First-principles data

## CeH2P2O6, point defect Ta_Ce in a sheet, 1-in-4 replacement
optB86b-vdW results
net spin moment of the cell: 1 μB
largest spin moment on one atom: 0.345 μB